Calculations on a substitutional Ru impurity at the Hf site in monoclinic HfO2 in P2_1/c (net charge +2, spin quantum number 1, approx. C1 local symmetry) with r2SCAN on HSE06 geometries yield an integrated spin density summed over all Hf sites of 0.01 electrons, an integrated spin density summed over all O sites of 0.69 electrons and an integrated spin density summed over all Ru sites of 1.30 electrons.